When wolframite-type scandium tantalate (-0.75% biaxial strain in the (010) plane) is calculated with HSE12s, the lowest q = 0 optical phonon frequency ν_opt (minus sign if imaginary) is 124.2 cm⁻¹.
We ran GGA-PBEsol on rhombohedral TlGaPAs (R3m, No. 160) and found that its lowest q = 0 optical phonon frequency ν_opt (minus sign if imaginary) is 28.12 cm⁻¹.
When triclinic MgHgSi2As3P (P1, No. 1) is calculated with PET-OMAD-S+D3(BJ) (machine-learned potential), the lowest q = 0 optical phonon frequency ν_opt (minus sign if imaginary) is 35.01 cm⁻¹.
We ran GGA-PBEsol on trigonal Ga5Al3N6As2 (P3m1, No. 156) and found that its lowest q = 0 optical phonon frequency ν_opt (minus sign if imaginary) is 31.33 cm⁻¹.
We ran PET-OMat-S (machine-learned potential) on RbIrSe2 (R3m) and found that its lowest q = 0 optical phonon frequency ν_opt (minus sign if imaginary) is 65.74 cm⁻¹, its lattice thermal conductivity at 300 K, averaged over x, y and z is 5.870 W m⁻¹ K⁻¹, its lattice thermal conductivity κ⊥ (normal to c) at 300 K is 8.061 W m⁻¹ K⁻¹, its c-axis lattice thermal conductivity at 300 K is 1.488 W m⁻¹ K⁻¹ and its direction-averaged lattice contribution to the thermal conductivity at 300 K with every element isotopically pure is 6.011 W m⁻¹ K⁻¹.
When tetragonal Fe2PtPd (P4/mmm, No. 123) (+0.8% biaxial strain in the (001) plane) is calculated with HISS (remark: doubtful: it relaxed to a cell whose proportions differ from the given one's by over 8%), the lowest q = 0 optical phonon frequency ν_opt (minus sign if imaginary) is 130.2 cm⁻¹.
We ran LDA on cubic niobium monosulfide (Pm-3m, No. 221) and found that its lowest q = 0 optical phonon frequency ν_opt (minus sign if imaginary) is -61.71 cm⁻¹.
We ran HSE on tetragonal Cs2K2Mg4SbAs3 (I4mm, No. 107) (-1.5% biaxial strain in the (001) plane) and found that its lowest q = 0 optical phonon frequency ν_opt (minus sign if imaginary) is 50.58 cm⁻¹.
We ran PET-MAD-S 1.6 (machine-learned potential) on tetragonal MgAg2GeO4 (I-4, No. 82) and found that its lowest q = 0 optical phonon frequency ν_opt (minus sign if imaginary) is 50.52 cm⁻¹.
We ran r²SCAN on D022 VNi3 (I4/mmm, No. 139) (+2.25% shear strain between [100] and [001]) and found that its lowest q = 0 optical phonon frequency ν_opt (minus sign if imaginary) is 209.6 cm⁻¹.
When NbCrN (P4/nmm) (+2% uniaxial strain along [001]) is calculated with HISS, the lowest q = 0 optical phonon frequency ν_opt (minus sign if imaginary) is 150.5 cm⁻¹.
When Ti2CuPd5 (I4/mmm) (-3.6% biaxial strain in the (001) plane) is calculated with EAM (force field), the lowest q = 0 optical phonon frequency ν_opt (minus sign if imaginary) is 36.20 cm⁻¹.
When Ga3AlBi3As (Pm) is calculated with GGA-PBEsol, the lowest q = 0 optical phonon frequency ν_opt (minus sign if imaginary) is 24.73 cm⁻¹.
When Zr2PbGeS6Se2 (Cm) (at 4.5 GPa) is calculated with PET-OMat-S+D3(BJ) (machine-learned potential), the lowest q = 0 optical phonon frequency ν_opt (minus sign if imaginary) is 44.20 cm⁻¹.
When Hf2TiS5Se (Cm) (+1.5% uniaxial strain along [100]) is calculated with HSE06+D3(BJ), the lowest q = 0 optical phonon frequency ν_opt (minus sign if imaginary) is 52.81 cm⁻¹.
We ran r²SCAN on orthorhombic BeCdO2 (Pmc21, No. 26) and found that its lowest q = 0 optical phonon frequency ν_opt (minus sign if imaginary) is 75.84 cm⁻¹, its mean electronic dielectric constant ε∞ is 4.230 and its orientationally averaged refractive index in the long-wavelength limit is 2.057.
When tetragonal Ag2ZnBr4 (I-4, No. 82) is calculated with HSE, the lowest q = 0 optical phonon frequency ν_opt (minus sign if imaginary) is 28.78 cm⁻¹.
When cubic Rb2PdF6 (Fm-3m, No. 225) is calculated with GGA-PBEsol, the lowest q = 0 optical phonon frequency ν_opt (minus sign if imaginary) is 56.44 cm⁻¹.
When TaVCu6Zn4 (I4/mmm) (at 20 GPa) is calculated with r²SCAN, the lowest q = 0 optical phonon frequency ν_opt (minus sign if imaginary) is 105.0 cm⁻¹.
When ZrMn2O6 (P-31m) (at 10 GPa) is calculated with GGA-PBEsol (remark: not the ground state), the lowest q = 0 optical phonon frequency ν_opt (minus sign if imaginary) is 199.0 cm⁻¹.
When monoclinic AgCNS (C2/c, No. 15) (at 12 GPa) is calculated with r²SCAN, the lowest q = 0 optical phonon frequency ν_opt (minus sign if imaginary) is 25.98 cm⁻¹, the mean electronic dielectric constant ε∞ is 5.804 and the orientationally averaged refractive index in the long-wavelength limit is 2.409.
We ran r²SCAN on cubic vanadium trialuminide (Pm-3m, No. 221) (at 12 GPa) and found that its lowest q = 0 optical phonon frequency ν_opt (minus sign if imaginary) is 293.2 cm⁻¹.
When InGa2Al3Sb6 (P3m1) (at 3 GPa) is calculated with r²SCAN, the lowest q = 0 optical phonon frequency ν_opt (minus sign if imaginary) is 28.00 cm⁻¹.
When orthorhombic Pb4Se2STe (Cmmm, No. 65) is calculated with GGA-PBEsol, the lowest q = 0 optical phonon frequency ν_opt (minus sign if imaginary) is 31.20 cm⁻¹.